Calculated properties

CaZnP (space group C2/m)
functional: r²SCAN0
cell volume per atom: 21 Å^3/atom

LiSrP (space group P-6m2), +1.2% biaxial strain in the (11-20) plane
functional: HSE
out-of-plane strain normal to (112̄0): -0.414 %

LiHfNO (space group P6̄m2)
functional: GGA-PBEsol
remark: doubtful: two programs disagree under PBEsol
κl,avg (300 K): 36.59 W m⁻¹ K⁻¹
basal-plane (⊥ c) lattice thermal conductivity at T = 300 K: 29.92 W m⁻¹ K⁻¹
average lattice thermal conductivity of the isotopically pure crystal at 300 K: 37.01 W m⁻¹ K⁻¹

AlVO₄ (space group F4̄3m)
functional: BLYP
cell volume per atom: 22 Å^3/atom

CdZnSSe (space group P63mc)
functional: PET-MAD-S 1.6 (machine-learned potential)
formation enthalpy: -0.9 eV atom⁻¹

Sr₄CdPbP₂As₂ (space group Pm)
functional: MACE-MPA-0 (machine-learned potential)
formation enthalpy: -0.8 eV atom⁻¹

YAuZnAl₂ (space group I4mm)
functional: GGA-PBEsol
lowest q = 0 optical phonon frequency ν_opt (minus sign if imaginary): 87.17 cm-1
phonon-limited in-plane resistivity ρab at 300 K: 13.79 μΩ-cm
phonon-limited resistivity along the c axis at 300 K: 17.93 μΩ-cm
λe-ph: 0.359
mean free path of electrons at 300 K: 9.210 nm

Au2Te2Se (space group C2/m)
functional: optB88-vdW
formation enthalpy: 0.0 eV atom⁻¹

La₃Fe₂RuCo₆ (space group C2/m)
functional: AM05
density of states within about 0.4 eV of the Fermi energy: 1.169 states/eV per atom
spin polarization near the Fermi level: -33.69 %
largest atomic spin magnetic moment: 2.201 μB

Hf₂PtSe₄Te₂ (space group P3m1)
functional: optB88-vdW
density of states within about 0.2 eV of the Fermi energy: 0.180 states/eV per atom

B19 VPt (space group Pmma), +1.6% uniaxial strain along [010], other dimensions held
functional: r²SCAN+SOC
density of states within about 0.2 eV of the Fermi energy: 0.978 states/eV per atom
avg. Fermi velocity vF: 3.040 10⁵ m/s
E(ε) − E(0): 5.732 meV/atom
uniaxial stress (+ tensile, − compressive): 8.059 GPa

MgHfF6 (space group C2/m), on the lattice of MgTiF6
functional: r²SCAN
total (electronic + ionic) dielectric constant: 6

AlGa3P2Sb2 (space group C2)
functional: r²SCAN
electron band mass: 0.16 m₀

BaS₃ (space group Aea2)
functional: r²SCAN
total (electronic + ionic) dielectric constant: 9

Sc₃GaInN₅ (space group Imm2)
functional: HSE
cell volume per atom: 11 Å^3/atom

Na2SnZrSeS3 (space group Pm)
functional: r²SCAN
average distance from Se to its 6 nearest neighbors: 2.881 Å
average distance from S to its 6 nearest neighbors: 2.830 Å

VMoN (space group P4/nmm)
functional: PET-OMAD-S (machine-learned potential)
lowest q = 0 optical phonon frequency ν_opt (minus sign if imaginary): 96.85 cm-1

Hg5Se3Te2 (space group C2/m)
functional: WC
density of states within about 0.2 eV of the Fermi energy: 0.438 states/eV per atom

HfPdZn₄ (space group P6/mmm)
functional: r²SCAN
cell volume per atom: 15 Å^3/atom

Li₂PdF₃Br (space group Amm2)
functional: HSE
remark: doubtful: it includes the strain energy of another functional's geometry
formation enthalpy: -1.9 eV atom⁻¹

Zr₂PSe₂ (space group C2/m)
functional: vdW-DF3-opt1
density of states within about 0.4 eV of the Fermi energy: 0.332 states/eV per atom

Ca₃GeO₅ (space group P4̄3m)
functional: GGA-PBEsol
harmonic mean of the directional hole effective masses: 2.021 m₀
GH: 31.59 GPa
E_Hill: 85.98 GPa
stiffness matrix element C11: 126.7 GPa
stiffness matrix element C12: 91.13 GPa

MgHgTe2 (space group Pmn21), at 3 GPa
functional: HSE
calculated energy band gap: 1.5 eV

LiCuIn₂TeSe₃ (space group Cm)
functional: HSE
highest zone-center phonon frequency of the computed cell: 344.6 cm-1
energy of mixing ΔE_mix (reference states: LiCuIn₂Te₄ and LiCuIn₂Se₄, both in space group I4̄2m): 8.094 meV/atom